clean Co(0001) compared with amorphous HfO2 with an OH density of 6.7 nm⁻², initial uptake of MoO2Cl2 after the inhibitor 3-hexyne (100 Pa; a layer with a one-molecule gap in each cell wherever it stays), partial pressure of the precursor: 10 Pa; transition-state theory on r²SCAN+rVV10 (no better than guessing on published processes) (remark: this method missed its lab check on sticking probabilities; first steps on ideal surfaces, not a film's selectivity; one patch of a glass that a learned potential made; this approach missed its lab check on selectivity; uptake on Co(0001) may be too high); lg of the substrate-to-substrate uptake rate ratio, Co(0001) divided by HfO2, T = 250 °C 0.0; lg of the substrate-to-substrate uptake rate ratio, Co(0001) divided by HfO2, T = 400 °C 0.0